Ru(0001) (clean surface), Si atom (bonded to C and 3 Cl) of intact adsorbed Si(nPr)Cl3, at a coverage of 0.99/nm² by r2SCAN on r2SCAN+rVV10 geometries (remark: at best metastable, as a reacted form is lower) -> Q$_{Bader}$ of Si (ground state) 2.80 e, Si Bader charge (core-hole state, incl. hole charge) 1.81 e, Bader electrons gained by the adsorbate upon core-hole creation (overestimates the charge transfer) 0.74
H-covered GaN(0001), reaction H* + H* → H2(g) (recombinative desorption) at two neighbouring top atoms (B-H and Ga-H), H on three top atoms in four, 1.05 nm² cell by transition-state theory on r2SCAN+rVV10 (remark: this method missed its lab check on barriers) -> base-10 logarithm of the barrier-crossing rate constant in s⁻¹ at 700 °C 3.0, base-10 logarithm of the barrier-crossing rate constant in s⁻¹ at 900 °C 4.8, base-10 logarithm of the barrier-crossing rate constant in s⁻¹ at 1100 °C 6.1
SiI(CH$_3$)$_3$ adsorbate on Cu(111) by r2SCAN+rVV10//rev-vdW-DF2 (remark: the same calculation in rev-vdW-DF2 missed its lab check on binding energies) -> adsorption Gibbs free energy ΔG$_{ads}$(T, p) at T = 200 °C and p = 10 Pa, harmonic approximation 0.37 eV, adsorption Gibbs free energy ΔG$_{ads}$(T, p) at T = 300 °C and p = 10 Pa, harmonic approximation 0.61 eV, adsorption Gibbs free energy ΔG$_{ads}$(T, p) at T = 400 °C and p = 10 Pa, harmonic approximation 0.85 eV
Pca2_1 ZrO$_2$(111) ferroelectric capacitor with V-terminated VN(111) electrodes under short-circuit boundary conditions, 6 cation layers, rock-salt VN strained to match the film, abrupt interfaces, single domain, polarization referenced to cubic fluorite by spin-polarized r2SCAN+rVV10 on geometries relaxed without spin (remark: the same calculation in HSE06 missed its lab check; the electrode is strained by up to 6.5%; an electrode reconstructed; the film became distorted at an interface) -> n-type SBH (polarization away from the interface) 0.72 eV, electron Schottky barrier height with polarization pointing toward the interface 0.99 eV, p-type SBH (polarization away from the interface) 3.65 eV, p-type Schottky barrier with polarisation pointing towards the interface 3.38 eV
gaseous Hguan⁺, doublet, cation of: N,N'-diisopropyl-N'',N''-dimethylguanidine by ωB97X-D3(BJ) -> ZPE correction 8.228 eV
amorphous InGaZnO4 (cooled at 3 K/ps), O atom (bonded to 2 In and 1 Zn; 3.36 Å from the defect) at an O vacancy (charge +2; the missing O was bonded to 1 In and 2 Ga; nearest metals Ga at 2.4 Å, Zn at 2.7 Å, Ga at 2.7 Å, In at 2.8 Å and Zn at 2.8 Å) by LAK on r2SCAN geometries (remark: such values missed their lab check; a learned potential made the glass) -> C_Q(¹⁷O) 4.59 MHz
phosphosilicate glass with one P to eight Si (modelled as Si32P4O74), one Ar atom, at one cell's bottleneck, in a ring of 11 Si, 1 P and 12 O atoms, centred 2.11 Å from the nearest atom of the undisturbed glass, closest contact Ar to O 2.59 Å by transition-state theory on r2SCAN+rVV10 (remark: not checked against measurements; the glass is a bond-switching model; uncertain by an order of magnitude or more; a real film may be far more permeable) -> base-10 logarithm of the gas permeability of that cell in mol/(m·s·Pa) at 25 °C in the dilute limit -31.3, base-10 logarithm of the gas permeability of that cell in mol/(m·s·Pa) at 200 °C in the dilute limit -24.9, base-10 logarithm of the gas permeability of that cell in mol/(m·s·Pa) at 400 °C in the dilute limit -21.7, base-10 logarithm of the gas permeability of that cell in mol/(m·s·Pa) at 900 °C in the dilute limit -18.4
p(2×1)-O/Mo(110) (0.5 ML, threefold hollow), C atom (in C4H10AlO; bonded to H, O and 2 C) of reacted AlMe2(OiPr) (split into C4H10AlO (on Mo and O) and CH3 (on Mo)), at a coverage of 0.89/nm² by RPBE ΔSCF on r2SCAN+rVV10 geometries (remark: its lab check passed, but had no case like this; other products may be lower) -> binding energy of the C 1s photoemission line (zero at the Fermi level, calibrated using one measured line) 286.41 eV
InP (F-43m) with Be on 1.56% of the In sites (3.1×10²⁰ cm⁻³), periodic array of neutral dopants, at the undoped r2SCAN+rVV10 lattice, no spin-orbit coupling by LAK on r2SCAN geometries (remark: not checked against measurements) -> ΔE$_{VBM}$ (doped minus undoped, host cores aligned) 0.025 eV, unfolded weight at the valence band edge E$_v$ 98 %, beryllium character of the valence band edge 0.2 %, doping-induced conduction band edge shift (aligned at the host cores) 0.020 eV, spectral weight retained by the conduction band edge 100 %, Be contribution to the conduction band minimum 0.3 %
t-Hf$_{0.5}$Zr$_{0.5}$O$_2$ (001) slab in vacuum (P42/nmc, 6 cation layers), indices based on a 3.6 × 3.6 × 5.2 Å unit cell, alternating Hf/Zr layers, 1 substitution(s) of 2 F for one O per 26 Å² on each side by PBEsol on r2SCAN+rVV10 geometries (remark: not checked against measurements) -> ΔE$_{bulk}$ of the parent phase relative to the m-phase (P21/c) 106.7 meV per cation
Br in place of one Ni atom in the top plane of the ferromagnetic Ni(111) surface, Br displaced from the lattice site after relaxation by BEEF-vdW on rescaled rev-vdW-DF2 geometries (remark: the same calculation in rev-vdW-DF2 missed its lab check on pure metals) -> ΔE$_{sub}$ for μ(Br) = E(HBr gas) − ½ E(H$_2$ gas) and μ(Ni) = E(FM solid Ni) -0.60 eV, segregation energy relative to the equivalent site 4.0 Å below the surface (negative if this site is favored) -3.51 eV
amorphous SiO$_2$ with 4.1 OH per 100 Å² of surface, reaction O-H* + HfI4 → O-HfI3* + HI at a full inhibitor layer of bis(dimethylamino)dimethylsilane (bound by SiMe2(NMe2)2 + H* → SiC4H12N* + C2H7N; 2.1 per nm²), less one molecule per cell,, surface cell area 1.45 nm² by r2SCAN+rVV10 (remark: not checked against measurements; one patch of a glass that a learned potential made; the reference layer relaxed to a lower form; the separated products may be too high; the slab has a lower form) -> net reaction energy with reactants and products at infinite separation -0.32 eV
S replacing Si at a (111) twin boundary in NiSi (MnP-type), 2.63 at/nm² of solute by PBEsol + Landauer transport (remark: the same calculation in r2SCAN missed its lab check on pure metals' clean boundaries; may not be converged) -> segregation-induced change in GB specific resistance 0.24 fΩ m², ASR (area-specific resistance) 1.71 fΩ m², electron reflection coefficient R (mean) 51.5 %, Landauer–Büttiker conductance per unit area 0.3014 ×10¹⁵ S/m²
gas-phase reaction Hf(NMe2)3(OSiH3) → Hf(NMe2)2(OSiH3) + NMe2 by PBE0-D3(BJ) (remark: not checked against measurements) -> bond dissociation enthalpy (BDE) at 298 K 373.6 kJ/mol, ΔS$_{rxn}$ at 298 K and 1 bar 199 J/(mol K)
SiC (space group P6$_3$mc), C-site vacancy at the core of an a-type threading edge dislocation, 4H polytype, b = 1/3⟨11-20⟩, line direction [0001], slip plane (1$\bar{1}$00), lowest-energy core found, defect spacing 10.1 Å along the line by dielectric-dependent r2SCAN hybrid on r2SCAN geometries (remark: the same calculation in r2SCAN missed its lab check in Si; may not be converged with the cell's size; a better reconstructed core would probably bind less) -> binding energy to the dislocation (positive = attractive) for a mid-gap Fermi level, charge state 0 at the core and +2 in the bulk 5.31 eV
the gas-phase dissociative ionization e⁻ + BCl3(SMe2) → BCl3 + Me2S⁺ + 2 e⁻ by PBE0-D3(BJ)//ωB97X-D3(BJ) (remark: not checked against measurements) -> 0 K thermochemical threshold energy 9.19 eV
Si2N2O (space group Cmc21), Fe on Si's site, charge -1, spin 5/2, about C1 symmetry, nucleus: Si with 1 O at 1.58 Å and 3 N at 1.73 to 1.74 Å, 3.18 Å from the atom with the most spin by r2SCAN on HSE06 geometries (remark: the isotropic part lacks core polarization) -> isotropic part of the ²⁹Si hyperfine tensor -5.68 MHz, b(²⁹Si) (A∥ = a + 2b) -0.77 MHz
splitting of chemisorbed CH$_3$Br into adsorbed CH$_3$ and a bromine adatom on Si-terminated C54-type TiSi$_2$(111) by RPBE//rev-vdW-DF2 (remark: the reactant is unbound in this method, so this means little) -> reaction barrier measured from the adsorbed reactant 0.76 eV
gaseous Ga(OAc), name: (acetato)gallium by binary-encounter-Bethe (BEB) theory on Hartree-Fock orbitals with an ωB97M-V threshold (remark: not checked against measurements) -> ⟨σ$_{ion}$ v⟩ for Maxwellian electrons at kT_e = 2 eV 2.4e-16 m³/s, ⟨σ$_{ion}$ v⟩ for Maxwellian electrons at kT_e = 3 eV 1.8e-15 m³/s, ⟨σ$_{ion}$ v⟩ for Maxwellian electrons at kT_e = 5 eV 1.1e-14 m³/s, ⟨σ$_{ion}$ v⟩ for Maxwellian electrons at kT_e = 10 eV 6e-14 m³/s
SF$_6$ adsorbed on Si(100)-(2×1) with one NH$_2$ and one H per dimer, all NH$_2$ on the same side of the row, coverage 0.85 per nm², reacted: split into SF4 (unbound) and 2 × F (on Si), 2 S-F bonds opened by HSE06-D3//r2SCAN+rVV10 (remark: not checked against measurements; other products may be lower) -> reactive chemisorption energy, gas-phase reference (negative = exothermic) -3.77 eV
monoclinic HfO$_2$ (space group P2$_1$/c), nitrogen-silicon pair (N$_{\mathrm{O}}$–Si$_{\mathrm{Hf}}$), charge +2, spin 1/2, on the O site with 3 Hf at a mean 2.08 Å, about C1 symmetry, nucleus: O with 1 Si at 1.71 Å and 2 Hf at 2.15 to 2.19 Å, 2.38 Å from the atom with the most spin by PBEsol on HSE06 geometries -> isotropic ¹⁷O HFCC -22.6 MHz, oxygen-17 anisotropic hyperfine constant b, defined by A∥ = a + 2b -7.77 MHz, ¹⁷O quadrupole coupling constant -3.49 MHz, ∫(ρ↑ − ρ↓) dV over the atom's Voronoi cell 0.049 electrons
amorphous indium gallium zinc oxide with an atomic ratio of In:Ga:Zn = 1:3:6, Zn atom (neighbours O at 1.91, 1.96, 1.98 and 2.01 Å; nearest metal Zn at 2.86 Å; 3.26 Å from the defect) at interstitial H (charge 0; as H on metal; nearest metals Ga at 1.8 Å, Ga at 2.5 Å, Zn at 2.7 Å, Zn at 3.1 Å and Zn at 3.3 Å) by HSE06 on r2SCAN geometries (remark: a learned potential made the glass; this form is never the stable one in HSE06) -> s-projected atomic spin population (PAW sphere) -0.002 electrons, atomic p spin population (PAW sphere) -0.001 electrons, n$_d$↑ − n$_d$↓ in the atom's PAW sphere 0.003 electrons
electron-induced loss of a singly charged bromine cation from gas-phase BBrI leaving neutral BI and 2 free electrons by r2SCAN-D4//ωB97X-D3(BJ) (remark: not checked against measurements) -> 0 K thermochemical threshold energy 15.18 eV
2H-WSe2 (space group P63/mmc), Te on Se's site by HSE06 -> stable dopant charge state q (the only one) 0.00 e